SevenNet-0 (machine-learned potential) run on InAlN2 (space group P3m1) finished: cell volume per atom = 13.3 Å3/atom
GGA-PBE run on Fe2Co2N (space group P4/mmm), +1.6% equibiaxial strain in (001) finished: cell volume per atom = 10.8 Å3/atom